BaSrCa (Fmm2) by r2SCAN -> nearest neighbours (Sr–Ca) 4.11 Å, nearest neighbours (Ba–Ca) 4.24 Å
RhPdSn (Pnma) by r2SCAN -> nearest neighbours (Rh–Sn) 2.64 Å, nearest neighbours (Pd–Sn) 2.73 Å
BaSr(SO₃)₂ (C2/c) by r2SCAN -> nearest neighbours (S–O) 1.53 Å, nearest neighbours (Sr–O) 2.52 Å, nearest neighbours (Ba–O) 2.78 Å
La₆Sb₅As (C2/m) by r2SCAN+rVV10 -> nearest neighbours (La–As) 3.15 Å, nearest neighbours (La–Sb) 3.23 Å
Pd₆GaAs (P4/mmm) by r2SCAN -> nearest neighbours (Pd–As) 2.75 Å, nearest neighbours (Pd–Ga) 2.75 Å, nearest neighbours (Pd–Pd) 2.75 Å
KCaTbBr6 (P-31c) by r2SCAN+rVV10 -> nearest neighbours (Tb–Br) 2.81 Å, nearest neighbours (Ca–Br) 2.88 Å, nearest neighbours (K–Br) 3.24 Å
TiNb₂Se₄S₂ (R3m) by r2SCAN+rVV10 -> nearest neighbours (Ti–S) 2.47 Å, nearest neighbours (Nb–Se) 2.60 Å
Ba₆AmO₈ (Fm3̄m) by r2SCAN -> nearest neighbours (Am–O) 2.26 Å, nearest neighbours (Ba–O) 2.72 Å
Sr3Ni4Zn2 (C2/m) by r2SCAN -> nearest neighbours (Ni–Zn) 2.42 Å, nearest neighbours (Sr–Ni) 2.89 Å
ordered Ba₀.₆₂₅Sr₀.₃₇₅ (Cmmm) by r2SCAN -> nearest neighbours (Ba–Sr) 4.27 Å, nearest neighbours (Ba–Ba) 4.30 Å
(NH₄)₂NaRh(NO₂)₆ (Fm3̄) by r2SCAN -> nearest neighbours (N–H) 1.02 Å, nearest neighbours (N–O) 1.24 Å, nearest neighbours (Rh–N) 2.06 Å, nearest neighbours (Na–O) 2.79 Å
Cr₃Ni₃Rh₂ (Immm) by r2SCAN -> nearest neighbours (Ni–Ni) 2.52 Å, nearest neighbours (Cr–Ni) 2.53 Å, nearest neighbours (Cr–Cr) 2.56 Å, nearest neighbours (Cr–Rh) 2.58 Å
BiCuTe₂ (P2/m) by r2SCAN+rVV10 -> nearest neighbours (Cu–Te) 2.57 Å, nearest neighbours (Bi–Te) 3.12 Å
SrZnSnF₆ (P312) by r2SCAN -> nearest neighbours (Zn–F) 2.05 Å, nearest neighbours (Sr–F) 2.40 Å, nearest neighbours (Sn–F) 2.42 Å
MgTi₄Ni₅ (P4/mmm) by r2SCAN -> nearest neighbours (Ti–Ni) 2.47 Å, nearest neighbours (Mg–Ni) 2.78 Å
Ba₂Au₄Zn₃Sn (P4̄m2) by r2SCAN -> nearest neighbours (Au–Zn) 2.61 Å, nearest neighbours (Au–Sn) 2.76 Å, nearest neighbours (Ba–Au) 3.46 Å